r2SCAN gives an O atom (bonded to 2 Ga and 1 Zn; 2.81 Å from the defect) at an O vacancy holding two H (charge +2; as one H on metal and a hydroxyl; the missing O was bonded to 1 In, 1 Ga and 2 Zn; nearest metals Ga at 1.9 Å, Zn at 2.1 Å, Zn at 2.5 Å, In at 2.6 Å and Ga at 3.5 Å) in non-crystalline InGaZnO4 formed by cooling at 3 kelvin per picosecond (remark: not checked against measurements; a learned potential made the glass; includes a lasting rearrangement of the glass; without the cell's charged background, about 0.2 eV higher per unit of positive charge; with the core hole its sign may differ) an O 1s BE shift (initial state only) vs. mean O BE of the defect-free film of 0.28 eV and an initial-state O 1s core-level binding energy shift relative to the same atom in the defect-free structure of 0.11 eV.